Relaxed structures from a DFT study of Rh(cyclo[CH2CH2CHCHCH2CHCHCH])Cp adsorbed on Rh(100)

They can include metastable forms and reference structures, such as a clean host or a free molecule. Learned potentials proposed many of the starting structures, and made any amorphous part.

A slab (C13H16Rh126), relaxed in rev-vdW-DF2 with the first 75 atoms held:
155
Lattice="13.4753 0 0 0 13.4753 0 0 0 27.5" pbc="T T F"
Rh 0 0 6
Rh 2.695 0 6
Rh 5.39 0 6
Rh 8.085 0 6
Rh 10.78 0 6
Rh 0 2.695 6
Rh 2.695 2.695 6
Rh 5.39 2.695 6
Rh 8.085 2.695 6
Rh 10.78 2.695 6
Rh 0 5.39 6
Rh 2.695 5.39 6
Rh 5.39 5.39 6
Rh 8.085 5.39 6
Rh 10.78 5.39 6
Rh 0 8.085 6
Rh 2.695 8.085 6
Rh 5.39 8.085 6
Rh 8.085 8.085 6
Rh 10.78 8.085 6
Rh 0 10.78 6
Rh 2.695 10.78 6
Rh 5.39 10.78 6
Rh 8.085 10.78 6
Rh 10.78 10.78 6
Rh 1.348 1.348 7.906
Rh 4.043 1.348 7.906
Rh 6.738 1.348 7.906
Rh 9.433 1.348 7.906
Rh 12.128 1.348 7.906
Rh 1.348 4.043 7.906
Rh 4.043 4.043 7.906
Rh 6.738 4.043 7.906
Rh 9.433 4.043 7.906
Rh 12.128 4.043 7.906
Rh 1.348 6.738 7.906
Rh 4.043 6.738 7.906
Rh 6.738 6.738 7.906
Rh 9.433 6.738 7.906
Rh 12.128 6.738 7.906
Rh 1.348 9.433 7.906
Rh 4.043 9.433 7.906
Rh 6.738 9.433 7.906
Rh 9.433 9.433 7.906
Rh 12.128 9.433 7.906
Rh 1.348 12.128 7.906
Rh 4.043 12.128 7.906
Rh 6.738 12.128 7.906
Rh 9.433 12.128 7.906
Rh 12.128 12.128 7.906
Rh 0 0 9.811
Rh 2.695 0 9.811
Rh 5.39 0 9.811
Rh 8.085 0 9.811
Rh 10.78 0 9.811
Rh 0 2.695 9.811
Rh 2.695 2.695 9.811
Rh 5.39 2.695 9.811
Rh 8.085 2.695 9.811
Rh 10.78 2.695 9.811
Rh 0 5.39 9.811
Rh 2.695 5.39 9.811
Rh 5.39 5.39 9.811
Rh 8.085 5.39 9.811
Rh 10.78 5.39 9.811
Rh 0 8.085 9.811
Rh 2.695 8.085 9.811
Rh 5.39 8.085 9.811
Rh 8.085 8.085 9.811
Rh 10.78 8.085 9.811
Rh 0 10.78 9.811
Rh 2.695 10.78 9.811
Rh 5.39 10.78 9.811
Rh 8.085 10.78 9.811
Rh 10.78 10.78 9.811
Rh 9.427 1.344 11.726
Rh 12.129 1.35 11.721
Rh 1.351 1.352 11.726
Rh 4.04 1.35 11.728
Rh 6.737 1.35 11.725
Rh 1.349 4.04 11.724
Rh 4.041 4.042 11.724
Rh 6.736 4.042 11.722
Rh 9.431 4.045 11.729
Rh 12.131 4.03 11.718
Rh 1.345 6.738 11.732
Rh 4.037 6.737 11.731
Rh 6.743 6.736 11.735
Rh 12.132 6.725 11.718
Rh 1.336 9.425 11.722
Rh 4.028 9.432 11.72
Rh 6.766 9.432 11.746
Rh 12.107 9.431 11.742
Rh 1.347 12.135 11.713
Rh 4.038 12.137 11.728
Rh 6.743 12.135 11.732
Rh 12.126 12.137 11.709
Rh 9.42 6.757 11.761
Rh 9.418 9.435 11.814
Rh 9.425 12.11 11.753
Rh 5.385 0.019 13.549
Rh 10.785 0.012 13.544
Rh 10.777 5.34 13.54
Rh 0.02 5.374 13.54
Rh 5.385 5.374 13.549
Rh 0.025 10.804 13.525
Rh 2.673 10.784 13.536
Rh 8.08 0.018 13.56
Rh 13.472 0.003 13.552
Rh 2.695 2.698 13.556
Rh 5.391 2.698 13.555
Rh 8.084 2.698 13.559
Rh 10.78 2.682 13.553
Rh 13.473 2.691 13.554
Rh 2.7 5.394 13.553
Rh 8.069 5.381 13.559
Rh 10.839 7.959 13.632
Rh 2.677 8.086 13.55
Rh 5.373 8.099 13.564
Rh 13.446 8.101 13.621
Rh 5.368 10.774 13.552
Rh 10.815 10.851 13.596
Rh 2.69 13.473 13.553
Rh 8.016 8.063 13.765
Rh 7.996 10.836 13.76
Rh 9.614 9.427 15.353
H 11.588 6.267 15.53
C 11.433 7.368 15.64
C 5.588 8.734 15.552
C 5.62 10.218 15.554
H 11.63 11.341 15.633
C 12.686 8.125 15.66
C 6.968 8.264 15.773
C 7.021 10.628 15.782
H 0.062 10.085 15.941
H 0.096 7.532 15.963
H 4.746 8.207 16.023
H 4.803 10.782 16.027
H 7.119 7.275 16.214
C 11.43 10.377 16.152
H 7.212 11.603 16.241
C 7.749 9.425 16.27
C 12.668 9.505 16.314
H 9.476 6.985 16.364
C 10.27 7.737 16.474
C 10.381 10.444 17.103
H 9.836 11.393 17.176
H 7.977 9.408 17.348
H 12.863 9.37 17.398
C 10.54 8.071 17.957
H 11.561 7.744 18.213
C 10.348 9.558 18.322
H 9.866 7.458 18.574
H 9.388 9.703 18.84
H 11.12 9.888 19.042

A slab (C13H16Rh126), relaxed in rev-vdW-DF2 with the first 75 atoms held:
155
Lattice="13.4753 0 0 0 13.4753 0 0 0 27.5" pbc="T T F"
Rh 0 0 6
Rh 2.695 0 6
Rh 5.39 0 6
Rh 8.085 0 6
Rh 10.78 0 6
Rh 0 2.695 6
Rh 2.695 2.695 6
Rh 5.39 2.695 6
Rh 8.085 2.695 6
Rh 10.78 2.695 6
Rh 0 5.39 6
Rh 2.695 5.39 6
Rh 5.39 5.39 6
Rh 8.085 5.39 6
Rh 10.78 5.39 6
Rh 0 8.085 6
Rh 2.695 8.085 6
Rh 5.39 8.085 6
Rh 8.085 8.085 6
Rh 10.78 8.085 6
Rh 0 10.78 6
Rh 2.695 10.78 6
Rh 5.39 10.78 6
Rh 8.085 10.78 6
Rh 10.78 10.78 6
Rh 1.348 1.348 7.906
Rh 4.043 1.348 7.906
Rh 6.738 1.348 7.906
Rh 9.433 1.348 7.906
Rh 12.128 1.348 7.906
Rh 1.348 4.043 7.906
Rh 4.043 4.043 7.906
Rh 6.738 4.043 7.906
Rh 9.433 4.043 7.906
Rh 12.128 4.043 7.906
Rh 1.348 6.738 7.906
Rh 4.043 6.738 7.906
Rh 6.738 6.738 7.906
Rh 9.433 6.738 7.906
Rh 12.128 6.738 7.906
Rh 1.348 9.433 7.906
Rh 4.043 9.433 7.906
Rh 6.738 9.433 7.906
Rh 9.433 9.433 7.906
Rh 12.128 9.433 7.906
Rh 1.348 12.128 7.906
Rh 4.043 12.128 7.906
Rh 6.738 12.128 7.906
Rh 9.433 12.128 7.906
Rh 12.128 12.128 7.906
Rh 0 0 9.811
Rh 2.695 0 9.811
Rh 5.39 0 9.811
Rh 8.085 0 9.811
Rh 10.78 0 9.811
Rh 0 2.695 9.811
Rh 2.695 2.695 9.811
Rh 5.39 2.695 9.811
Rh 8.085 2.695 9.811
Rh 10.78 2.695 9.811
Rh 0 5.39 9.811
Rh 2.695 5.39 9.811
Rh 5.39 5.39 9.811
Rh 8.085 5.39 9.811
Rh 10.78 5.39 9.811
Rh 0 8.085 9.811
Rh 2.695 8.085 9.811
Rh 5.39 8.085 9.811
Rh 8.085 8.085 9.811
Rh 10.78 8.085 9.811
Rh 0 10.78 9.811
Rh 2.695 10.78 9.811
Rh 5.39 10.78 9.811
Rh 8.085 10.78 9.811
Rh 10.78 10.78 9.811
Rh 1.352 1.349 11.715
Rh 4.042 1.345 11.725
Rh 6.733 1.345 11.721
Rh 9.43 1.35 11.725
Rh 12.12 1.357 11.722
Rh 1.349 4.049 11.721
Rh 4.039 4.042 11.725
Rh 6.726 4.039 11.72
Rh 9.426 4.045 11.726
Rh 12.125 4.053 11.735
Rh 1.33 6.745 11.747
Rh 4.042 6.74 11.724
Rh 6.741 6.733 11.728
Rh 1.356 9.435 11.732
Rh 4.048 9.433 11.723
Rh 6.744 9.432 11.722
Rh 12.131 9.432 11.749
Rh 1.343 12.122 11.734
Rh 4.042 12.131 11.727
Rh 6.736 12.127 11.721
Rh 9.438 12.124 11.729
Rh 12.123 12.132 11.734
Rh 9.449 6.75 11.753
Rh 12.122 6.754 11.773
Rh 9.449 9.429 11.756
Rh 0.002 0.027 13.535
Rh 10.774 0.039 13.543
Rh 0.016 2.681 13.526
Rh 8.063 2.668 13.535
Rh 8.036 5.395 13.548
Rh 2.723 8.089 13.55
Rh 2.716 10.784 13.549
Rh 8.061 10.787 13.545
Rh 2.693 0.003 13.553
Rh 2.695 2.696 13.555
Rh 5.383 2.695 13.553
Rh 10.783 2.731 13.626
Rh 10.68 5.336 13.632
Rh 0.031 5.359 13.586
Rh 2.7 5.387 13.55
Rh 5.374 5.39 13.553
Rh 0.052 8.093 13.642
Rh 5.398 8.087 13.557
Rh 8.077 8.095 13.554
Rh 0.013 10.832 13.616
Rh 5.391 10.779 13.554
Rh 5.392 13.474 13.553
Rh 8.084 13.47 13.551
Rh 10.821 8.125 13.717
Rh 10.739 10.869 13.668
H 8.864 4.611 15.468
Rh 12.108 6.516 15.453
C 13.134 9.468 15.526
C 9.974 4.744 15.588
C 11.81 8.778 15.595
C 12.901 10.904 15.635
C 10.689 3.462 15.659
C 10.785 9.843 15.662
C 11.449 11.121 15.693
H 0.439 4.426 15.777
H 10.051 2.606 15.953
H 12.602 2.557 16.046
H 0.536 9.024 16.007
H 9.784 9.669 16.055
H 0.127 11.575 16.139
H 11.008 12.02 16.127
C 12.954 4.654 16.268
H 9.631 6.718 16.29
C 12.035 3.445 16.385
C 10.344 5.894 16.44
H 11.735 8.064 16.492
C 13.018 5.712 17.21
H 0.514 6.206 17.332
H 11.833 3.26 17.46
C 10.597 5.616 17.938
H 10.287 4.585 18.168
C 12.059 5.845 18.37
H 9.935 6.269 18.528
H 12.173 6.856 18.794
H 12.339 5.145 19.18

A slab (C13H16Rh126), relaxed in rev-vdW-DF2 with the first 75 atoms held:
155
Lattice="13.4753 0 0 0 13.4753 0 0 0 27.5" pbc="T T F"
Rh 0 0 6
Rh 2.695 0 6
Rh 5.39 0 6
Rh 8.085 0 6
Rh 10.78 0 6
Rh 0 2.695 6
Rh 2.695 2.695 6
Rh 5.39 2.695 6
Rh 8.085 2.695 6
Rh 10.78 2.695 6
Rh 0 5.39 6
Rh 2.695 5.39 6
Rh 5.39 5.39 6
Rh 8.085 5.39 6
Rh 10.78 5.39 6
Rh 0 8.085 6
Rh 2.695 8.085 6
Rh 5.39 8.085 6
Rh 8.085 8.085 6
Rh 10.78 8.085 6
Rh 0 10.78 6
Rh 2.695 10.78 6
Rh 5.39 10.78 6
Rh 8.085 10.78 6
Rh 10.78 10.78 6
Rh 1.348 1.348 7.906
Rh 4.043 1.348 7.906
Rh 6.738 1.348 7.906
Rh 9.433 1.348 7.906
Rh 12.128 1.348 7.906
Rh 1.348 4.043 7.906
Rh 4.043 4.043 7.906
Rh 6.738 4.043 7.906
Rh 9.433 4.043 7.906
Rh 12.128 4.043 7.906
Rh 1.348 6.738 7.906
Rh 4.043 6.738 7.906
Rh 6.738 6.738 7.906
Rh 9.433 6.738 7.906
Rh 12.128 6.738 7.906
Rh 1.348 9.433 7.906
Rh 4.043 9.433 7.906
Rh 6.738 9.433 7.906
Rh 9.433 9.433 7.906
Rh 12.128 9.433 7.906
Rh 1.348 12.128 7.906
Rh 4.043 12.128 7.906
Rh 6.738 12.128 7.906
Rh 9.433 12.128 7.906
Rh 12.128 12.128 7.906
Rh 0 0 9.811
Rh 2.695 0 9.811
Rh 5.39 0 9.811
Rh 8.085 0 9.811
Rh 10.78 0 9.811
Rh 0 2.695 9.811
Rh 2.695 2.695 9.811
Rh 5.39 2.695 9.811
Rh 8.085 2.695 9.811
Rh 10.78 2.695 9.811
Rh 0 5.39 9.811
Rh 2.695 5.39 9.811
Rh 5.39 5.39 9.811
Rh 8.085 5.39 9.811
Rh 10.78 5.39 9.811
Rh 0 8.085 9.811
Rh 2.695 8.085 9.811
Rh 5.39 8.085 9.811
Rh 8.085 8.085 9.811
Rh 10.78 8.085 9.811
Rh 0 10.78 9.811
Rh 2.695 10.78 9.811
Rh 5.39 10.78 9.811
Rh 8.085 10.78 9.811
Rh 10.78 10.78 9.811
Rh 1.345 1.355 11.722
Rh 4.037 1.353 11.718
Rh 6.734 1.356 11.738
Rh 12.116 1.36 11.739
Rh 1.349 4.043 11.727
Rh 4.05 4.043 11.727
Rh 9.431 4.036 11.743
Rh 12.132 4.046 11.736
Rh 1.351 6.74 11.727
Rh 4.046 6.738 11.728
Rh 6.748 6.73 11.74
Rh 9.434 6.742 11.734
Rh 12.135 6.752 11.729
Rh 1.349 9.433 11.727
Rh 4.043 9.43 11.725
Rh 6.736 9.435 11.733
Rh 9.437 9.434 11.723
Rh 12.132 9.448 11.738
Rh 1.348 12.126 11.722
Rh 4.036 12.123 11.72
Rh 6.729 12.125 11.722
Rh 9.438 12.134 11.711
Rh 12.131 12.13 11.734
Rh 9.408 1.354 11.769
Rh 6.753 4.033 11.764
Rh 0.017 0.001 13.542
Rh 0.019 5.396 13.549
Rh 8.084 8.116 13.542
Rh 10.791 8.111 13.542
Rh 5.336 13.469 13.542
Rh 10.846 13.467 13.544
Rh 2.684 0.003 13.551
Rh 0.011 2.695 13.558
Rh 2.696 2.695 13.558
Rh 5.372 2.689 13.562
Rh 2.696 5.39 13.557
Rh 5.369 5.392 13.55
Rh 10.792 5.411 13.569
Rh 0.003 8.091 13.555
Rh 2.699 8.086 13.555
Rh 5.393 8.089 13.556
Rh 0.016 10.783 13.561
Rh 2.696 10.782 13.557
Rh 5.379 10.78 13.554
Rh 8.117 10.802 13.599
Rh 10.767 10.816 13.621
Rh 8.008 13.463 13.581
Rh 8.111 2.7 13.724
Rh 10.788 2.755 13.705
Rh 8.062 5.437 13.668
H 7.22 12.911 15.227
Rh 9.513 0.901 15.487
C 10.197 3.592 15.625
C 10.374 5.068 15.595
C 8.735 11.372 15.585
C 8.717 3.333 15.682
C 8.046 4.646 15.712
C 9.042 5.675 15.67
C 10.157 11.008 15.671
C 8.232 12.775 15.819
H 10.269 9.938 15.915
H 8.884 6.7 16.006
H 8.06 10.613 16.036
H 7.039 4.774 16.111
H 11.225 5.525 16.113
H 12.179 11.615 16.09
H 10.865 3.052 16.313
H 11.943 0.408 16.437
H 8.33 2.585 16.411
C 11.168 11.824 16.482
C 11.017 13.325 16.622
H 7.186 0.511 17.282
C 7.751 13.039 17.263
C 10.075 0.448 17.498
H 11.157 11.391 17.506
H 7.054 12.242 17.587
H 10.342 1.408 17.958
C 8.976 13.127 18.184
H 9.338 12.11 18.416
H 8.702 0.118 19.141

A slab (C13H16Rh126), relaxed in rev-vdW-DF2 with the first 75 atoms held:
155
Lattice="13.4753 0 0 0 13.4753 0 0 0 27.5" pbc="T T F"
Rh 0 0 6
Rh 2.695 0 6
Rh 5.39 0 6
Rh 8.085 0 6
Rh 10.78 0 6
Rh 0 2.695 6
Rh 2.695 2.695 6
Rh 5.39 2.695 6
Rh 8.085 2.695 6
Rh 10.78 2.695 6
Rh 0 5.39 6
Rh 2.695 5.39 6
Rh 5.39 5.39 6
Rh 8.085 5.39 6
Rh 10.78 5.39 6
Rh 0 8.085 6
Rh 2.695 8.085 6
Rh 5.39 8.085 6
Rh 8.085 8.085 6
Rh 10.78 8.085 6
Rh 0 10.78 6
Rh 2.695 10.78 6
Rh 5.39 10.78 6
Rh 8.085 10.78 6
Rh 10.78 10.78 6
Rh 1.348 1.348 7.906
Rh 4.043 1.348 7.906
Rh 6.738 1.348 7.906
Rh 9.433 1.348 7.906
Rh 12.128 1.348 7.906
Rh 1.348 4.043 7.906
Rh 4.043 4.043 7.906
Rh 6.738 4.043 7.906
Rh 9.433 4.043 7.906
Rh 12.128 4.043 7.906
Rh 1.348 6.738 7.906
Rh 4.043 6.738 7.906
Rh 6.738 6.738 7.906
Rh 9.433 6.738 7.906
Rh 12.128 6.738 7.906
Rh 1.348 9.433 7.906
Rh 4.043 9.433 7.906
Rh 6.738 9.433 7.906
Rh 9.433 9.433 7.906
Rh 12.128 9.433 7.906
Rh 1.348 12.128 7.906
Rh 4.043 12.128 7.906
Rh 6.738 12.128 7.906
Rh 9.433 12.128 7.906
Rh 12.128 12.128 7.906
Rh 0 0 9.811
Rh 2.695 0 9.811
Rh 5.39 0 9.811
Rh 8.085 0 9.811
Rh 10.78 0 9.811
Rh 0 2.695 9.811
Rh 2.695 2.695 9.811
Rh 5.39 2.695 9.811
Rh 8.085 2.695 9.811
Rh 10.78 2.695 9.811
Rh 0 5.39 9.811
Rh 2.695 5.39 9.811
Rh 5.39 5.39 9.811
Rh 8.085 5.39 9.811
Rh 10.78 5.39 9.811
Rh 0 8.085 9.811
Rh 2.695 8.085 9.811
Rh 5.39 8.085 9.811
Rh 8.085 8.085 9.811
Rh 10.78 8.085 9.811
Rh 0 10.78 9.811
Rh 2.695 10.78 9.811
Rh 5.39 10.78 9.811
Rh 8.085 10.78 9.811
Rh 10.78 10.78 9.811
Rh 1.349 1.354 11.722
Rh 4.041 1.354 11.723
Rh 6.744 1.357 11.745
Rh 12.123 1.365 11.738
Rh 1.347 4.044 11.727
Rh 4.044 4.044 11.727
Rh 6.739 4.03 11.749
Rh 9.438 4.014 11.745
Rh 12.129 4.033 11.744
Rh 1.348 6.739 11.727
Rh 4.042 6.74 11.726
Rh 6.734 6.745 11.732
Rh 9.433 6.743 11.727
Rh 12.132 6.742 11.734
Rh 1.349 9.431 11.727
Rh 4.043 9.432 11.727
Rh 6.737 9.441 11.741
Rh 9.431 9.433 11.726
Rh 12.129 9.441 11.741
Rh 1.349 12.125 11.72
Rh 4.037 12.126 11.722
Rh 6.727 12.122 11.719
Rh 9.431 12.141 11.713
Rh 12.129 12.128 11.733
Rh 9.428 1.369 11.767
Rh 0.019 0.001 13.537
Rh 8.083 8.102 13.549
Rh 10.783 8.095 13.545
Rh 5.357 13.471 13.542
Rh 10.842 13.46 13.53
Rh 2.69 0.003 13.553
Rh 0.019 2.696 13.561
Rh 2.695 2.695 13.56
Rh 5.371 2.695 13.56
Rh 0.015 5.395 13.553
Rh 2.695 5.391 13.557
Rh 5.374 5.396 13.551
Rh 8.099 5.388 13.557
Rh 10.77 5.387 13.574
Rh -0.001 8.088 13.555
Rh 2.696 8.087 13.556
Rh 5.392 8.089 13.555
Rh 0.015 10.782 13.558
Rh 2.696 10.783 13.556
Rh 5.378 10.785 13.557
Rh 8.11 10.828 13.615
Rh 10.754 10.798 13.602
Rh 8.023 13.473 13.553
Rh 8.072 2.692 13.748
Rh 10.814 2.733 13.779
Rh 9.501 0.913 15.47
C 8.685 5.064 15.54
C 10.17 5.039 15.561
C 8.741 11.355 15.632
H 7.239 12.872 15.597
C 8.215 3.674 15.723
C 10.144 10.941 15.666
C 10.582 3.638 15.79
H 10.248 9.868 15.897
H 8.151 5.887 16.035
H 8.041 10.563 15.982
H 12.206 11.464 15.953
C 8.263 12.729 16.024
H 12.073 0.284 16.076
H 10.717 5.85 16.061
C 9.372 2.887 16.205
H 7.232 3.511 16.176
H 11.542 3.445 16.28
C 11.224 11.746 16.377
C 11.162 13.258 16.429
H 9.301 2.579 17.263
C 10.421 0.456 17.421
H 11.246 11.376 17.425
C 8.09 13.01 17.531
H 7.48 0.45 17.624
H 10.837 1.389 17.81
H 7.495 12.194 17.985
C 9.414 13.203 18.285
H 9.823 12.222 18.584
H 9.234 0.286 19.216
